DFT results

GaP doped with magnesium to a concentration of 3×10¹⁵ cm⁻³ at a strain of +0.6%; effective-mass theory with HSE06 parameters and dopant level, in ionisation statistics; impurity freeze-out temperature: 92.0 K